Computed values

Crystal  Space group  Case  Theory  Remark  Result
zirconium trisulphide (ZrS<sub>3</sub>)  P2<sub>1</sub>/m, monoclinic  Lu dopant on a Zr site (Lu<sub>Zr</sub>), 1 in every 8 substituted  r2SCAN+D3(BJ)  -  total magnetization of the cell 0.990 Bohr magnetons; largest on-site spin moment 0.089 Bohr magnetons
Sc<sub>4</sub>RhZnGa<sub>2</sub>  R-3m, rhombohedral  -  vdW-DF2  -  D(E) averaged from about 0.4 eV below to about 0.4 eV above E<sub>F</sub> 0.613 states/eV per atom
Ca<sub>2</sub>Rh<sub>4</sub>AlSi<sub>3</sub>  C222, orthorhombic  As dopant on a Si site (As<sub>Si</sub>) (4-fold site), 1 in every 9 substituted  hybrid DFT (HSE06)  -  energy of substitution 0.1 eV
MgCu5  -  (110) film, about 10 Å thick ({311} on the underlying cubic axes)  hybrid DFT (HSE06)  -  D(E) averaged from about 0.2 eV below to about 0.2 eV above E<sub>F</sub> 0.261 states/eV per atom
L12 PtNi<sub>3</sub>(111)  -  8.3 Å thick film  MEAM (force field)  -  γ<sub>surf</sub> 1.6 J/m^2
Mn<sub>3</sub>Ga<sub>2</sub>Al<sub>2</sub>  -  (100) thin film, slab thickness of about 8 Å, surface indexed in the ordered cell  DFT (r2SCAN)  -  D(E) averaged from about 0.2 eV below to about 0.2 eV above E<sub>F</sub> 0.549 states/eV per atom; spin polarisation in the vicinity of the Fermi level -32.78 %; largest on-site spin moment 3.647 Bohr magnetons
Cd5S3SeTe  Imm2  -  DFT (PBEsol)  -  Voigt–Reuss–Hill shear modulus 15.91 GPa; E<sub>Hill</sub> 43.50 GPa; Poisson's ratio ν<sub>H</sub> in the Hill approximation 0.367; polycrystalline longitudinal sound velocity 3.781 km s⁻¹; speed of sound (shear waves, polycrystal) 1.732 km s⁻¹
Ba<sub>4</sub>SSe<sub>3</sub>(11-20)  R-3m, rhombohedral  11.5 Å thick film  DFT (PBEsol)  -  γ<sub>surf</sub> 0.7 J/m^2
Au<sub>3</sub>SbBi<sub>2</sub>(100)  Cmcm, orthorhombic  20.4 Å thick film  DFT (r2SCAN)  -  D(E) averaged from about 0.2 eV below to about 0.2 eV above E<sub>F</sub> 0.445 states/eV per atom
W<sub>2</sub>Ir<sub>9</sub>Pt  P4/mmm, tetragonal  -  hybrid DFT (HSE06)  -  D(E) averaged from about 0.4 eV below to about 0.4 eV above E<sub>F</sub> 0.438 states/eV per atom
hafnium(III) nitride (HfN)  P6<sub>3</sub>/mmc, hexagonal  -  vdW-DF-cx  -  D(E) averaged from about 0.2 eV below to about 0.2 eV above E<sub>F</sub> 0.258 states/eV per atom
Ti<sub>2</sub>Rh<sub>6</sub>B  Fm-3m, cubic  Ta dopant on a Ti site (Ta<sub>Ti</sub>), 1 in every 8 substituted  DFT (LDA)  doubtful: it includes the strain energy of another functional's geometry  energy of substitution 0.3 eV
HgGeSe(100)  Pmn2<sub>1</sub>, orthorhombic  9.7 Å thick film  PET-OMat-S (machine-learned potential)  -  γ<sub>surf</sub> 0.2 J/m^2
Pd2InSb  P-6m2  -  optB88-vdW  -  D(E) averaged from about 0.4 eV below to about 0.4 eV above E<sub>F</sub> 0.490 states/eV per atom
Ir<sub>7</sub>Zn  Fm-3m, cubic  neutral C interstitial (C<sub>i</sub>), 32-atom simulation cell, Ir-rich chemical potentials  rev-vdW-DF2  doubtful: it includes the strain energy of another functional's geometry  formation energy 1.7 eV
Hf3Ti3Ge2Si  P31m  neutral Hf-on-Ti antisite, 27-atom cell, from the pure elements  DFT (PBEsol)  -  formation energy 0.4 eV